Task: estimate the DFT-r2SCAN result for chlorine diffusion along the Σ=13 (510)[001] symmetric tilt boundary of body-centred cubic Mo (remark: this method missed its lab check).
Answer: energy of the segregated solute minus that at its most stable site in bulk Mo -2.56 eV